Computed values

We ran PET-MAD-S 1.6 (machine-learned potential) on Mg$_2$HgSe$_2$Te [Cmc2$_1$] and found that its ΔH$_f$ is -0.98 eV atom⁻¹.
When LuAgPb [P63mc] is calculated with DFT-PBEsol, the ΔH$_f$ is -0.37 eV atom⁻¹.
When FePd$_7$ [I4/mmm] is calculated with DFT-HSE06, the ΔH$_f$ is -0.24 eV atom⁻¹.
We ran DFT-r2SCAN on Ti$_2$IrGa$_3$ [R$\bar{3}$m] and found that its ΔH$_f$ is -0.55 eV atom⁻¹.
When ordered PbHgS$_{1.5}$Se$_{0.5}$ [R3m] is calculated with DFT-PBEsol, the ΔH$_f$ is -0.29 eV atom⁻¹.
When K6H2ClF3 [Cm] is calculated with DFT-r2SCAN, the ΔH$_f$ is -1.90 eV atom⁻¹.
When Pb$_2$CaNAs [P4/mmm] is calculated with PET-OMat-S (machine-learned potential), the ΔH$_f$ is -0.09 eV atom⁻¹.
When Mg$_6$SSe$_4$Te [P3m1] is calculated with DFT (LDA) (remark: doubtful: it includes the strain energy of another functional's geometry), the ΔH$_f$ is -1.22 eV atom⁻¹.